Task: estimate the HSE06 result for B_Si + H near the Si3N4/Si(001) interface (distance from interface 1 into the Si: 9.3 Å) (remark: one site in one model).
Answer: spin-only total magnetic moment of the supercell, charge state 0 0.00 μB

Task: estimate the r2SCAN result for an interstitial Ag atom in a-SiOₓ (x = 1.5) (charge state q = 0, arithmetic mean over cells) (remark: the glass is a bond-switching model).
Answer: total magnetization at the diffusion saddle point 1 μB, shortest interatomic distance to Ag at the migration transition state 2.51 Å and elastic strain energy of the glass network at the migration transition state 0.90 eV

Task: estimate the HSE06 result for a Si dangling bond (backed by one Ge, one O and one Si) with P in place of the Si near the interface of HfO2/SiO2 on Si0.5Ge0.5(001) strained to Si (0.4 Å into the Si0.5Ge0.5 from interface 4, the lower (001) face of Si0.5Ge0.5 against SiO2) (remark: one site in one model).
Answer: spin-only total magnetic moment of the supercell, charge state 0 0.00 μB, shortest bond distance from the P atom, to a neighbouring O, charge state 0 1.632 Å and net atomic charge on the P atom from IAO population analysis, charge state 0 0.39 e

Q: What does HSE06 give for an In dangling bond (backed by two P and one O) near the interface of HfO2 on In-terminated InP(001) (1.0 Å into the InP from interface 2, the lower cation-terminated (001) face of InP against HfO2) (remark: one site in one model)?
A: The spin-only total magnetic moment of the supercell, charge state +1 is 0.00 μB, the shortest bond distance from the In atom, to a neighbouring O, charge state +1 is 2.111 Å and the net atomic charge on the In atom from IAO population analysis, charge state +1 is 0.76 e.

Q: What does HSE06 give for substitutional C on an O site with added H near the amorphous Al2O3/amorphous InGaZnO4 interface (3.5 angstroms inside the InGaZnO4 (amorphous) from interface 2) (remark: one site in one model)?
A: The spin-only total magnetic moment of the supercell, charge state +3 is 0.00 μB.

Q: What does HSE06 give for C on Si's site near the interface of nitrided SiO2 on the polar faces of 4H-SiC (0.7 Å into the 4H-SiC from interface 1, the Si face, (0001), of 4H-SiC against nitrided SiO2, at a site bonded to 3 C + 1 N) (remark: one site in one model)?
A: The spin-only total magnetic moment of the supercell, charge state -1 is 1 μB, the shortest bond distance from the C atom, to a neighboring C, charge state -1 is 1.569 Å, the net atomic charge on the C atom from IAO population analysis, charge state -1 is 0.01 e and the largest atomic Hirshfeld spin population, on C, charge state -1 is 0.48 μB.

Task: estimate the HSE06 result for an O vacancy with added S near the interface of monoclinic HfO2(001) on amorphous SiO2 (within monoclinic HfO2, 0.2 Å away from interface no. 1) (remark: one site in one model; the defect moves or rebonds away from this site).
Answer: spin-only total magnetic moment of the supercell, charge state +2 0.00 μB, shortest bond distance from the S atom, to a neighbouring O, charge state +2 1.750 Å and net atomic charge on the S atom from IAO population analysis, charge state +2 0.05 e

Q: What does HSE06 give for Hf on In's site near the interface of amorphous HfO2 on amorphous In3GaZn2O8 (4.6 Å into the amorphous In3GaZn2O8 from interface 1, at a site bonded to 6 O) (remark: one site in one model)?
A: The spin-only total magnetic moment of the supercell, charge state +1 is 0.00 μB, the shortest bond distance from the Hf atom, to a neighbouring O, charge state +1 is 1.993 Å and the net atomic charge on the Hf atom from IAO population analysis, charge state +1 is 1.59 e.

Q: What does HSE06 give for an O vacancy with added F near the interface of orthorhombic Hf0.5Zr0.5O2(100) on amorphous SiO2 (1.8 Å into the orthorhombic Hf0.5Zr0.5O2 from interface 1) (remark: one site in one model)?
A: The spin-only total magnetic moment of the supercell, charge state -1 is 0.00 μB, the shortest bond distance from the F atom, to a neighbouring Hf, charge state -1 is 2.095 Å and the net atomic charge on the F atom from IAO population analysis, charge state -1 is -0.49 e.

Task: estimate the HSE06 result for an O vacancy near the amorphous SiO2/β-Ga2O3(-201) interface (a-SiO2 side, 0.4 Å from interface 2, local coordination 2 Ga + 1 Si) (remark: one site in one model).
Answer: spin-only total magnetic moment of the supercell, charge state +2 0.00 μB and minimum Ga–Ga distance across the vacancy (q = +2) 3.04 Å

Q: What does HSE06 give for a Si vacancy near the interface of Si4O5N2 on Si(001) (7.7 Å into the Si from interface 1, at a site bonded to 4 Si) (remark: one site in one model)?
A: The spin-only total magnetic moment of the supercell, charge state +1 is 1 μB, the minimum Si–Si distance across the vacancy (q = +1) is 2.84 Å and the largest atomic Hirshfeld spin population, on Si, charge state +1 is 0.47 μB.

Task: estimate the HSE06 result for Ge on Si's site near the interface of SiO2 on Si0.75Ge0.25(001) strained to Si (3.0 Å from interface 1 in a-SiO2, coordinated by 4 O) (remark: one site in one model).
Answer: spin-only total magnetic moment of the supercell, charge state 0 0.00 μB, shortest bond distance from the Ge atom, to a neighbouring O, charge state 0 1.719 Å and net atomic charge on the Ge atom from IAO population analysis, charge state 0 1.71 e

Task: estimate the HSE06 result for H-decorated O vacancy near the interface of amorphous Al2O3 on amorphous SiO2 (1.7 angstroms inside the SiO2 (amorphous) from interface 1) (remark: one site in one model; the passivant doesn't stay bonded at the defect).
Answer: spin-only total magnetic moment of the supercell, charge state +3 0.00 μB, shortest bond distance from the H atom, to a neighbouring O, charge state +3 0.967 Å and net atomic charge on the H atom from IAO population analysis, charge state +3 0.43 e

Q: What does HSE06 give for a Ge vacancy defect near the (001) Ge/GeO2 interface (5.1 Å into Ge from interface 1, 4-fold Ge-coordinated site) (remark: one site in one model)?
A: The spin-only total magnetic moment of the supercell, charge state +1 is 1 μB, the minimum Ge–Ge distance across the vacancy (q = +1) is 3.05 Å and the largest atomic Hirshfeld spin population, on Ge, charge state +1 is 0.36 μB.

Task: estimate the HSE06 result for one In atom replacing Al in the vicinity of the bixbyite-type In2O3(001)/amorphous Al2O3 interface (1.4 Å from interface 1 in a-Al2O3, coordinated by 4 O) (remark: one site in one model).
Answer: spin-only total magnetic moment of the supercell, charge state 0 0.00 μB, shortest bond distance from the In atom, to a neighbouring O, charge state 0 1.998 Å and net atomic charge on the In atom from IAO population analysis, charge state 0 1.27 e

Task: estimate the HSE06 result for Ga_As near the Al2O3/In0.5Ga0.5As(110) interface (3.1 Å into the In0.5Ga0.5As from interface 1, the upper (110) face of In0.5Ga0.5As against Al2O3, site bonded to 2 Ga + 2 In) (remark: one site in one model).
Answer: spin-only total magnetic moment of the supercell, charge state +2 0.00 μB, shortest bond distance from the Ga atom, to a neighboring Ga, charge state +2 2.443 Å and net atomic charge on the Ga atom from IAO population analysis, charge state +2 -0.05 e